Calculated properties

1. Ca2CoNi3As4 [C222], Mn atom occupying a Ni lattice site (Mn_Ni) (4-fold site), substitution level 1/9: r²SCAN substitution energy -0.04 eV
2. Pd2Ge [P31m], Sb atom occupying a Ge lattice site (Sb_Ge) (site 2 of 2), substitution level 1/9: r²SCAN+D3(BJ) substitution energy 0.18 eV
3. CaTi2O4 [Cmcm], Fe atom occupying a Ti lattice site (Fe_Ti), substitution level 1/12: HSE (remark: doubtful: the cell isn't fully relaxed) substitution energy -0.38 eV
4. Nb3Au2 [I4/mmm], Pb atom occupying an Au lattice site (Pb_Au), substitution level 1/10: HSE (remark: doubtful: it includes the strain energy of another functional's geometry) substitution energy 0.99 eV
5. InGa3Te3Se [P3m1], Ge atom occupying a Ga lattice site (Ge_Ga) (site 1 of 3), substitution level 1/12: rev-vdW-DF2 (remark: doubtful) substitution energy 1.05 eV
6. PtInF6 [C2/m], Ge atom occupying an In lattice site (Ge_In), substitution level 1/4: r²SCAN+D3(BJ) substitution energy 0.61 eV
7. WTi2Si2C5 [R3m], N atom occupying a C lattice site (N_C) (site 3 of 5), substitution level 1/20: HSE substitution energy -2.46 eV
8. Nb6WAl [Pm-3], Cd atom occupying an Al lattice site (Cd_Al), substitution level 1/4: r²SCAN+SOC (remark: doubtful: it includes the strain energy of another functional's geometry) substitution energy 1.52 eV
9. Sr2Bi2O5 [P21/m], Zr atom occupying a Bi lattice site (Zr_Bi) (site 1 of 2), substitution level 1/8: MACE-MPA-0 (machine-learned potential) substitution energy -4.81 eV
10. ZrCo3B2 [R-3m], Nb atom occupying a Zr lattice site (Nb_Zr) (site 1 of 2), substitution level 1/6: r²SCAN+SOC substitution energy 0.59 eV
11. Ge2O3, Se atom occupying an O lattice site (Se_O) in a sheet, substitution level 1/18: revTPSS (remark: doubtful: it includes the strain energy of another functional's geometry) substitution energy 3.03 eV
12. PdNiSb [F-43m], Si atom occupying a Sb lattice site (Si_Sb), substitution level 1/8: TPSS (remark: doubtful: it includes the strain energy of another functional's geometry) substitution energy 0.49 eV